First-principles data

r²SCAN+rVV10 gives pseudomorphic W on Al(111) (remark: this method missed its lab check on wetting) a differential formation energy per atom of monolayer 1, unstrained bulk metal reference (wetting if negative) of 1.29 eV, a ΔE_f (ML 2) per atom vs. unstrained bulk metal of 0.24 eV, a ΔE_f (ML 3) per atom vs. unstrained bulk metal of 0.45 eV, a difference in surface energy between the 1 ML-covered and clean substrate, film atoms referenced to the bulk metal of 3.01 J/m2, a monolayer binding energy per adatom, relative to atoms in vacuum, for the first ML (> 0 if bound) of 7.06 eV and a first-monolayer subsurface energy relative to the surface overlayer, per atom (negative if burial is favoured) of -1.11 eV.

transition-state theory on r²SCAN+rVV10 (no better than guessing on published processes) predicts that the initial uptake of tetrakis(dimethylamido)molybdenum after the inhibitor acetic acid (100 Pa; a full layer wherever it stays) on clean molybdenum (110) versus OH-terminated amorphous SiO2 (4.1 OH/nm²) (precursor at 10 Pa) (remark: this method missed its lab check on sticking probabilities; first steps on ideal surfaces, not a film's selectivity; one patch of a glass that a learned potential made; the limits are for a further step that takes 1 s or no time; the slab has a lower form; this approach missed its lab check on selectivity; uptake on SiO2 is rough) has a log10 uptake-rate ratio, Mo(110) over SiO2, at 150 °C (lower bound) of -0.8 and an upper limit of the common logarithm of the uptake rate on Mo(110) divided by that on SiO2, 150 °C of 3.3.

harmonic transition-state theory on optB88-vdW//rev-vdW-DF2 predicts that H atom transfer from adsorbed SiH2F to the Si-terminated (112) surface of tetragonal WSi2, leaving SiHF* (remark: the same calculation in rev-vdW-DF2 missed its lab check on barriers) has a decadic logarithm of the forward rate coefficient in s⁻¹ at 200 °C of 6.3, a decadic logarithm of the forward rate coefficient in s⁻¹ at 300 °C of 7.2 and a decadic logarithm of the forward rate coefficient in s⁻¹ at 400 °C of 7.9.

rev-vdW-DF2//r²SCAN+rVV10 gives the etch step *NbCl4 + *Cl → NbCl5(g) (the Nb is an adatom, and takes Cl from the terrace) on Nb(110) with 3.3 Cl/nm² on the terrace (1.23 nm² cell) (remark: not checked against measurements; its electronic state is in doubt) an energy change to the adsorbed product in its lowest-energy binding mode found of 0.99 eV and a ΔE_des of the volatile product from its most stable adsorbed configuration located of 5.50 eV.

ωB97M(2)//PBE0-D3(BJ) predicts that the gas-phase reaction Y(NEtMe)3 + H2O → Y(NEtMe)2(OH) + HNEtMe (remark: not checked against measurements) has a ΔH_rxn at 298 K of -76.0 kJ mol⁻¹.

r²SCAN+rVV10 gives single iron adatom on a suspended hexagonal SiO2 bilayer without defects (remark: this method missed its lab check) a binding energy at the most stable site, relative to the free atom (positive = bound) of 0.21 eV, an energy at the top of the pass-through barrier, relative to the atom far from the sheet of 0.19 eV, an energy change on moving one Fe atom from the bulk to its most stable site of 4.67 eV and a saddle-point energy for Fe permeation through the sheet, relative to bulk Fe of 5.08 eV.

r²SCAN+rVV10 + harmonic transition-state theory on rescaled rev-vdW-DF2 geometries and vibrations gives outward diffusion of N at the Rh(111) surface (the most weakly bound atom of an adsorbed layer of 5.3 N atoms/nm² (3 per cell), with the others left on the surface, from its most stable site 2.15 to 4.3 Å deep to that up to 2.15 Å deep) (remark: not checked against measurements; the slab may have a lower magnetic state) a log₁₀(k/s⁻¹) at 200 °C of -4.6, a log₁₀(k/s⁻¹) at 300 °C of -1.6 and a log₁₀(k/s⁻¹) at 400 °C of 0.6.

r²SCAN-D4//ωB97X-D3(BJ) gives the gas-phase dissociative ionization e⁻ + Rh(C5Me5)(CO)2 → Rh(C5Me5)(CO)⁺ + CO + 2 e⁻ (remark: not checked against measurements) a thermodynamic threshold (T = 0 K) of 8.47 eV.